Calculated properties

crystal; space group; theory; remark; energy of mixing from SrPdMnGe2 and SrPdMnSi2 in the I-4m2 structure [meV/atom]
Sr2Pd2Mn2Si3Ge; C2; optB86b-vdW; doubtful: it includes the strain energy of another functional's geometry; 0.444